Calculated properties

V_O containing one H in amorphous In_4Sn_1Zn_1O_x (defect charge -1, H bridging two In at 1.77 and 1.93 Å, H to nearest O 2.57 Å) was studied in r2SCAN (remark: a learned potential made the glass; this method's wavenumbers just missed their lab check), where its highest harmonic wavenumber of H equals 1782 cm^-1 and its net atomic charge of H from Bader analysis equals -0.44 e. An In atom (bonded to 3 Cl, and to 2 O of the surface) of intact adsorbed InCl3 on hydroxylated monoclinic HfO2(-111), with 2.3 terminal OH and 2.3 bridging OH per nm² (coverage 0.76 per nm²) was studied in PBEsol ΔSCF on r²SCAN+rVV10 geometries (remark: not checked against measurements), where its In 3d5/2 binding energy shift relative to In bonded to 3 Cl in gas-phase InCl3 equals -2.99 eV. An O atom (of a hydroxyl; neighbours Ga at 1.85 Å (which has 4 O), Zn at 2.20 Å (4 O), In at 2.22 Å (5 O); H at 1.015 Å; 1.01 Å from the defect) at interstitial H (charge +1; as a hydroxyl; nearest metals Ga at 2.5 Å, In at 2.7 Å, Zn at 2.7 Å, Zn at 2.7 Å and Zn at 2.9 Å) in amorphous InGaZnO_x (In/Ga/Zn molar ratio 1/1/2) was studied in r²SCAN with half a core hole (remark: such values missed their lab check; a learned potential made the glass), where its oxygen K-edge absorption threshold shift ΔE relative to the same atom in the absence of the defect equals 1.92 eV and its O K-edge XAS centroid shift vs. the same atom in the defect-free structure equals 1.74 eV. An interstitial Cl atom in yttrium monosilicide (YSi) (#63) was studied in RPBE (remark: not checked against measurements), where its ΔEf relative to the most stable Cl site (Si-rich limit set by E_f = 0 for a native defect) equals 0.71 eV. zinc blende GaN with Mg on 16.7% of the cation sites and Sn on 16.7% of the cation sites (stress-free, one quasi-random Ga32Mg8Sn8N48 cell) was studied in r²SCAN+rVV10, where its N effective coordination number equals 3.9 and its average bond distance of N to its bonded neighbors equals 1.985 Å. The reaction O-Ni(C5H5)* + HCOOH → O-Ni(O2CH)* + CpH (co-reactant's ligand exchange; following O-H* + NiCp2 → O-Ni(C5H5)* + CpH; the grafted Ni is bonded to one O of the surface) on α-cristobalite SiO2(101) with 4.9 single silanols per nm² (1.63 nm² cell) was studied in HSE06-D3(BJ)//r²SCAN+rVV10 (remark: r2SCAN+rVV10 missed its lab check on barriers; a barrierless path may exist; a higher saddle may lie on the way; a spin crossing wasn't calculated; the path ends above the lowest product, and the step's own rise may be far lower), where its overall kinetic barrier for reaction and desorption (largest cumulative climb between any state and a later one) equals 1.52 eV. An O atom (bonded to 3 Ga; 3.95 Å from the defect) at interstitial H (charge -1; as a hydroxyl; nearest metals In at 2.5 Å, Ga at 2.6 Å, Ga at 2.6 Å, In at 3.0 Å and Ga at 3.2 Å) in amorphous In-Ga mixed oxide with a molar In-to-Ga ratio of 1:5 was studied in HSE06 on r²SCAN geometries (remark: such values missed their lab check; a learned potential made the glass; metals trap two of the electrons, and in HSE06 such forms are almost never as stable as charge +1), where its electric quadrupole coupling constant C_Q of the O-17 nucleus equals 5.12 MHz. A C atom (bonded to 3 H and C; one of 2 alike) of intact adsorbed acetylacetone (enol) on adsorbate-free Co(0001) (areal coverage of 1.19 per square nanometer) was studied in r²SCAN ΔSCF on r²SCAN+rVV10 geometries (remark: not checked against measurements), where its core-level C 1s binding-energy shift (relative to C bonded to 3 H and C in gaseous Hacac, a mean over 2 such atoms, after adding the adsorbate-free surface's work function) equals -1.43 eV, its initial-state part of the C 1s shift (relative to C bonded to 3 H and C in gaseous Hacac, a mean over 2 such atoms, after adding the adsorbate-free surface's work function) equals 0.97 eV and its final-state (screening) part of the C 1s shift (relative to C bonded to 3 H and C in gaseous Hacac, a mean over 2 such atoms, after adding the adsorbate-free surface's work function) equals -2.40 eV. Within r2SCAN, the P21/c monoclinic phase of ZrO2 with Ga dopants at 6.25% of cation sites and charge-neutralizing O vacancies at 1.56% of sites (polar-phase (001) in-plane lattice, ε∥ = +1%, this phase in its lowest-energy epitaxial orientation, single quasirandom Zr30Ga2O63 supercell) (remark: not checked against measurements) is found to have an energy relative to the polar orthorhombic Pca2_1 film of -45.1 meV per formula unit. Within r²SCAN+rVV10, Al_S point defect in suspended monolayer 1T-HfS2 (remark: depends on the cell's size; a lower bound, as the guest's own compounds aren't counted; not checked against measurements) is found to have a neutral defect formation energy (Hf-rich, Al from fcc Al) of 2.39 eV and a neutral defect formation energy (S-rich, Al from fcc Al) of 4.99 eV. Within ωB97X-D3(BJ), BF(CH3)2 + HF → BF2CH3 + CH4 (gas-phase protonolysis) is found to have a length of the reacting B–C bond in the first reactant of 1.57 Å, a Mayer bond index for the B-C bond that reacts in the first reactant of 1.19, a first reactant's Hirshfeld charge on boron of 0.27 e, a second reactant's reacting H–F bond length of 0.93 Å and a Mayer bond order in reactant 2 of the H–F bond involved in the reaction of 0.97. Within HSE06 on r²SCAN geometries, an O atom (bonded to 3 Ga at 1.81 to 1.93 Å) in amorphous In-Ga-Zn oxide (In:Ga:Zn = 1:4:1) (defect-free, quenched sample 8) (remark: such values missed their lab check; a learned potential made the glass) is found to have an electric quadrupole coupling constant C_Q of the O-17 nucleus of 5.07 MHz. Within r2SCAN, an interstitial Mn atom in alpha-aluminum fluoride is found to have a Bader charge of the Mn atom in charge state +2 of 1.66 e and a Bader charge of the Mn atom in charge state +1 of 0.98 e. Within LAK on r²SCAN geometries, P-4m2 InAlP2 with 3.4×10²⁰ Zn atoms/cm³ occupying 3.12% of the In positions (ordered alloy, periodically repeated neutral dopants, lattice constants fixed at the undoped r2SCAN values, no SOC) (remark: the same calculation in HSE06 missed its lab check) is found to have an optical effective mass along c of the undoped host in the rigid-band approximation at the same hole concentration of 0.749 m0 and a m_opt,⊥c of the pristine host under rigid-band hole doping to the same carrier concentration of 0.591 m0. Within B3LYP-D4/C-PCM with no outer waters, the uncharged aqueous species [Hf(C7H5O2)(OH)3(H2O)2] (distorted pentagonal bipyramidal, singlet, ligand bound by 2 carboxyl O; ligand, in any protonation state: benzoate) is found to have an O–H bond length for the most positively charged H of 0.971 Å, a zero-point energy of 499.5 kJ mol⁻¹ and a Hf coordination number of 7. An ordered monolayer of the silanetriol C10H7F17O3Si (O-H* + R-Si(OH)3 → O-Si(OH)2R* + H2O, R = 1H,1H,2H,2H-perfluorodecyl) on hydroxylated rutile SnO2(110), with 4.7 terminal OH and 4.7 bridging OH per nm² (areal density 3.11 nm⁻², 2-molecule supercell) was studied in r²SCAN+rVV10 on rev-vdW-DF2 geometries (remark: this kind of calculation missed its lab check; sensitive to the slab's thickness; such changes were mostly too negative; the silanes aren't cross-linked), where its vacuum level shift ΔE_vac on coating, excluding band bending equals 1.09 eV.